PBE+rVV10L gives monoclinic K2Ge2Se5 in No. 11 (remark: doubtful: the k-points may have missed a band edge, or a crossing of bands) a theoretical band gap Eg of 1.75 eV.
SCAN gives cubic Hf3NbO8 in No. 221 (P = 4.5 GPa) a theoretical band gap Eg of 0.00 eV.
DFT-PBEsol gives rhombohedral GaAlAsSb in No. 160 (under biaxial strain of +1.6% in the (0001) plane, other dimensions fixed) (remark: doubtful: the gap is so narrow that the bands may be crossed or inverted) a theoretical band gap Eg of 0.10 eV.
PBE0@PBE gives rhombohedral InGa3O6 in No. 146 ((0001)-plane biaxial strain: -1.6%) a theoretical band gap Eg of 4.72 eV. In the lab, (In0.25Ga0.75)2O3 (alloy) shows a band gap of 4.55 eV (film).
DFT-PBEsol predicts that tetragonal HfZr3O8 in No. 115 (uniaxial strain ∥ [001]: +3.6%, transverse dimensions constant) has a theoretical band gap Eg of 4.15 eV.
DFT-PBEsol predicts that rhombohedral Ga3AlSb3As in No. 160 has a theoretical band gap Eg of 0.00 eV.
r2SCAN+D3(BJ) gives monoclinic WMo3S6Se2 in No. 8 (P = 6 GPa) a theoretical band gap Eg of 0.62 eV.
r2SCAN+rVV10 gives Ba2TiSi2O8 in P4bm a theoretical band gap Eg of 4.28 eV.